Within r2SCAN meta-GGA, MoIr2 intermetallic in Cmcm is found to have a density of 18.33 g cm⁻³, a decomposition energy (negative if stable) of 12 meV/atom, a cohesive energy Ec of 6.98 eV per atom and a Fermi-level density of states of 0.65 per eV per atom.
Within r2SCAN+rVV10, potassium lithium titanium oxide (KLi3TiO4) in P-1 is found to have a magnetic moment per atom of 0.00 Bohr magnetons per atom.
Within r2SCAN+rVV10, Mo7Sb8S14 in P3 is found to have a magnetic moment per atom of 0.00 Bohr magnetons per atom.
Within r2SCAN+rVV10, cesium yttrium antimonide (Cs6YSb3) in P2_1/m is found to have an E_form of -0.68 eV per atom.
Within r2SCAN meta-GGA, Pd7Al intermetallic in Fm-3m is found to have a bulk modulus K of 186 GPa.
Within a learned potential, on slabs that it relaxed and DFT didn't, CsTi3InBi4 intermetallic in P6/mmm is found to have a weighted surface energy ⟨γ⟩ from the Wulff construction (slabs optimised with an ML potential, not with DFT) of 0.48 J/m2, an area fraction of the dominant facet family in the Wulff shape (MLIP-relaxed slabs, no DFT relaxation) of 51 %, a flatness of the Wulff polyhedron based on surface slabs relaxed only with a machine-learned force field of 2.69, an equilibrium crystal shape (ECS) elongation from MLFF-relaxed slabs without DFT relaxation of 1 and an equilibrium morphology sphericity (slabs optimised by ML potential, not by DFT) of 0.80.
Within HSE06+D3, AgAlSi2As4 in I-4 is found to have a calculated band-gap energy of 1.61 eV.
Within r2SCANh, In14CrGe6S28 in P-1 (remark: the magnetic order is undecided) is found to have a maximum local magnetic moment of 3.42 Bohr magnetons and a magnetization of 0.04 T.